Simulation summary

Calculations on CuZn2AlSe4 in I-42m with r2SCAN+rVV10 yield a r2SCAN phonon thermal conductivity in the a direction at 300 K from Boltzmann transport theory of 9.35 W/m·K, a lattice thermal conductivity along the b axis at 300 K (BTE, r2SCAN) of 9.35 W/m·K, a phonon thermal conductivity along the c axis at 300 K from r2SCAN Boltzmann transport calculations of 9.79 W/m·K, a cutoff MFP giving half of the total lattice thermal conductivity at 300 K by the BTE with the r2SCAN meta-GGA of 175.8 nm, an isotopically pure average lattice thermal conductivity at 300 K (r2SCAN, BTE) of 9.69 W/m·K and a r2SCAN BTE 4ph share of heat-carrying phonon scattering at T = 300 K of 15.1 %.
With r2SCAN+rVV10, we obtain for ordered Hg0.25Zn0.75Se in Pmn21 a r2SCAN phonon thermal conductivity in the a direction at 300 K from Boltzmann transport theory of 2.83 W/m·K, a lattice thermal conductivity along the b axis at 300 K (BTE, r2SCAN) of 2.27 W/m·K, a phonon thermal conductivity along the c axis at 300 K from r2SCAN Boltzmann transport calculations of 2.83 W/m·K, a cutoff MFP giving half of the total lattice thermal conductivity at 300 K by the BTE with the r2SCAN meta-GGA of 59.4 nm, an isotopically pure average lattice thermal conductivity at 300 K (r2SCAN, BTE) of 2.68 W/m·K and a r2SCAN BTE 4ph share of heat-carrying phonon scattering at T = 300 K of 19.4 %.
Calculations on Zn3BeSe4 in P-43m with r²SCAN yield a r2SCAN phonon thermal conductivity in the a direction at 300 K from Boltzmann transport theory of 15.96 W/m·K, a lattice thermal conductivity along the b axis at 300 K (BTE, r2SCAN) of 15.96 W/m·K, a phonon thermal conductivity along the c axis at 300 K from r2SCAN Boltzmann transport calculations of 15.96 W/m·K, a cutoff MFP giving half of the total lattice thermal conductivity at 300 K by the BTE with the r2SCAN meta-GGA of 124.2 nm, an isotopically pure average lattice thermal conductivity at 300 K (r2SCAN, BTE) of 17.23 W/m·K and a r2SCAN BTE 4ph share of heat-carrying phonon scattering at T = 300 K of 13.3 %.
Calculations on Mg2CdTe3 in Cc with r²SCAN yield a r2SCAN phonon thermal conductivity in the a direction at 300 K from Boltzmann transport theory of 5.16 W/m·K, a lattice thermal conductivity along the b axis at 300 K (BTE, r2SCAN) of 4.73 W/m·K, a phonon thermal conductivity along the c axis at 300 K from r2SCAN Boltzmann transport calculations of 5.35 W/m·K, a cutoff MFP giving half of the total lattice thermal conductivity at 300 K by the BTE with the r2SCAN meta-GGA of 176.4 nm, an isotopically pure average lattice thermal conductivity at 300 K (r2SCAN, BTE) of 5.10 W/m·K and a r2SCAN BTE 4ph share of heat-carrying phonon scattering at T = 300 K of 16.7 %.
Calculations on GdRhTe in F-43m with r²SCAN (remark: without scattering by spins) yield a r2SCAN phonon thermal conductivity in the a direction at 300 K from Boltzmann transport theory of 4.86 W/m·K, a lattice thermal conductivity along the b axis at 300 K (BTE, r2SCAN) of 4.86 W/m·K, a phonon thermal conductivity along the c axis at 300 K from r2SCAN Boltzmann transport calculations of 4.86 W/m·K, an isotopically pure average lattice thermal conductivity at 300 K (r2SCAN, BTE) of 4.95 W/m·K and a lattice thermal conductivity along the most conductive direction at 300 K (BTE, r2SCAN) of 4.86 W/m·K.
Calculations on ordered In0.125Ga0.875As in F-43m with r2SCAN+rVV10 yield a r2SCAN phonon thermal conductivity in the a direction at 300 K from Boltzmann transport theory of 25.20 W/m·K, a lattice thermal conductivity along the b axis at 300 K (BTE, r2SCAN) of 25.20 W/m·K, a phonon thermal conductivity along the c axis at 300 K from r2SCAN Boltzmann transport calculations of 25.20 W/m·K, a cutoff MFP giving half of the total lattice thermal conductivity at 300 K by the BTE with the r2SCAN meta-GGA of 252.8 nm, an isotopically pure average lattice thermal conductivity at 300 K (r2SCAN, BTE) of 25.50 W/m·K and a r2SCAN BTE 4ph share of heat-carrying phonon scattering at T = 300 K of 9.7 %.
Calculations on TlDyTe2 in R-3m with r²SCAN yield a r2SCAN phonon thermal conductivity in the a direction at 300 K from Boltzmann transport theory of 1.05 W/m·K, a lattice thermal conductivity along the b axis at 300 K (BTE, r2SCAN) of 1.05 W/m·K, a phonon thermal conductivity along the c axis at 300 K from r2SCAN Boltzmann transport calculations of 0.79 W/m·K, a cutoff MFP giving half of the total lattice thermal conductivity at 300 K by the BTE with the r2SCAN meta-GGA of 11.8 nm, an isotopically pure average lattice thermal conductivity at 300 K (r2SCAN, BTE) of 0.97 W/m·K and a r2SCAN BTE 4ph share of heat-carrying phonon scattering at T = 300 K of 21.0 %.
With r2SCAN+rVV10, we obtain for InAl2As3 in Cc a r2SCAN phonon thermal conductivity in the a direction at 300 K from Boltzmann transport theory of 21.59 W/m·K, a lattice thermal conductivity along the b axis at 300 K (BTE, r2SCAN) of 18.62 W/m·K, a phonon thermal conductivity along the c axis at 300 K from r2SCAN Boltzmann transport calculations of 20.03 W/m·K, a cutoff MFP giving half of the total lattice thermal conductivity at 300 K by the BTE with the r2SCAN meta-GGA of 352.4 nm, an isotopically pure average lattice thermal conductivity at 300 K (r2SCAN, BTE) of 20.16 W/m·K and a r2SCAN BTE 4ph share of heat-carrying phonon scattering at T = 300 K of 11.1 %.
With r2SCAN+rVV10, we obtain for In5P3S3 in Pmm2 a r2SCAN phonon thermal conductivity in the a direction at 300 K from Boltzmann transport theory of 8.42 W/m·K, a lattice thermal conductivity along the b axis at 300 K (BTE, r2SCAN) of 3.52 W/m·K, a phonon thermal conductivity along the c axis at 300 K from r2SCAN Boltzmann transport calculations of 4.90 W/m·K, a cutoff MFP giving half of the total lattice thermal conductivity at 300 K by the BTE with the r2SCAN meta-GGA of 50.2 nm, an isotopically pure average lattice thermal conductivity at 300 K (r2SCAN, BTE) of 5.64 W/m·K and a r2SCAN BTE 4ph share of heat-carrying phonon scattering at T = 300 K of 32.0 %.
Calculations on ZnGaON in Pmc21 with r²SCAN yield a r2SCAN phonon thermal conductivity in the a direction at 300 K from Boltzmann transport theory of 43.23 W/m·K, a lattice thermal conductivity along the b axis at 300 K (BTE, r2SCAN) of 32.28 W/m·K, a phonon thermal conductivity along the c axis at 300 K from r2SCAN Boltzmann transport calculations of 39.21 W/m·K, a cutoff MFP giving half of the total lattice thermal conductivity at 300 K by the BTE with the r2SCAN meta-GGA of 218.8 nm, an isotopically pure average lattice thermal conductivity at 300 K (r2SCAN, BTE) of 39.95 W/m·K and a r2SCAN BTE 4ph share of heat-carrying phonon scattering at T = 300 K of 6.9 %.
Calculations on hexagonal Li2O2 with r²SCAN yield a r2SCAN phonon thermal conductivity in the a direction at 300 K from Boltzmann transport theory of 7.33 W/m·K, a lattice thermal conductivity along the b axis at 300 K (BTE, r2SCAN) of 7.33 W/m·K, a phonon thermal conductivity along the c axis at 300 K from r2SCAN Boltzmann transport calculations of 5.67 W/m·K, a cutoff MFP giving half of the total lattice thermal conductivity at 300 K by the BTE with the r2SCAN meta-GGA of 6.5 nm, an isotopically pure average lattice thermal conductivity at 300 K (r2SCAN, BTE) of 6.85 W/m·K and a r2SCAN BTE 4ph share of heat-carrying phonon scattering at T = 300 K of 17.9 %.
With r²SCAN, we obtain for ZnInAsTe in R3m a r2SCAN phonon thermal conductivity in the a direction at 300 K from Boltzmann transport theory of 12.63 W/m·K, a lattice thermal conductivity along the b axis at 300 K (BTE, r2SCAN) of 12.63 W/m·K, a phonon thermal conductivity along the c axis at 300 K from r2SCAN Boltzmann transport calculations of 10.14 W/m·K, a cutoff MFP giving half of the total lattice thermal conductivity at 300 K by the BTE with the r2SCAN meta-GGA of 188.1 nm, an isotopically pure average lattice thermal conductivity at 300 K (r2SCAN, BTE) of 11.99 W/m·K and a r2SCAN BTE 4ph share of heat-carrying phonon scattering at T = 300 K of 13.2 %.
Calculations on BiSbTe2S in R3m with r2SCAN+rVV10 yield a r2SCAN phonon thermal conductivity in the a direction at 300 K from Boltzmann transport theory of 1.95 W/m·K, a lattice thermal conductivity along the b axis at 300 K (BTE, r2SCAN) of 1.95 W/m·K, a phonon thermal conductivity along the c axis at 300 K from r2SCAN Boltzmann transport calculations of 0.52 W/m·K, a cutoff MFP giving half of the total lattice thermal conductivity at 300 K by the BTE with the r2SCAN meta-GGA of 22.4 nm, an isotopically pure average lattice thermal conductivity at 300 K (r2SCAN, BTE) of 1.48 W/m·K and a r2SCAN BTE 4ph share of heat-carrying phonon scattering at T = 300 K of 10.9 %.
Calculations on Sc2TeO6 in P321 with r²SCAN yield a r2SCAN phonon thermal conductivity in the a direction at 300 K from Boltzmann transport theory of 6.92 W/m·K, a lattice thermal conductivity along the b axis at 300 K (BTE, r2SCAN) of 6.92 W/m·K, a phonon thermal conductivity along the c axis at 300 K from r2SCAN Boltzmann transport calculations of 7.88 W/m·K, a cutoff MFP giving half of the total lattice thermal conductivity at 300 K by the BTE with the r2SCAN meta-GGA of 63.2 nm, an isotopically pure average lattice thermal conductivity at 300 K (r2SCAN, BTE) of 7.32 W/m·K and a r2SCAN BTE 4ph share of heat-carrying phonon scattering at T = 300 K of 2.1 %.
With r²SCAN, we obtain for Sc4In2O in I4/mmm (remark: without scattering by electrons; metallic, and in good metals electrons carry most of the heat; the lattice part leaves out scattering by electrons, so may be too high) a r2SCAN phonon thermal conductivity in the a direction at 300 K from Boltzmann transport theory of 8.43 W/m·K, a lattice thermal conductivity along the b axis at 300 K (BTE, r2SCAN) of 8.43 W/m·K, a phonon thermal conductivity along the c axis at 300 K from r2SCAN Boltzmann transport calculations of 1.97 W/m·K, an isotopically pure average lattice thermal conductivity at 300 K (r2SCAN, BTE) of 6.28 W/m·K and a lattice thermal conductivity along the most conductive direction at 300 K (BTE, r2SCAN) of 8.43 W/m·K.
Calculations on rhombohedral perovskite LaAlO3 with r²SCAN yield a r2SCAN phonon thermal conductivity in the a direction at 300 K from Boltzmann transport theory of 9.01 W/m·K, a lattice thermal conductivity along the b axis at 300 K (BTE, r2SCAN) of 9.01 W/m·K, a phonon thermal conductivity along the c axis at 300 K from r2SCAN Boltzmann transport calculations of 11.26 W/m·K, a cutoff MFP giving half of the total lattice thermal conductivity at 300 K by the BTE with the r2SCAN meta-GGA of 4.1 nm, an isotopically pure average lattice thermal conductivity at 300 K (r2SCAN, BTE) of 9.77 W/m·K and a r2SCAN BTE 4ph share of heat-carrying phonon scattering at T = 300 K of 11.0 %. In the lab, it shows a thermal conductivity of 32 W/(m K) (single crystal, substrate at superconducting YBCO bolometer operating temperature).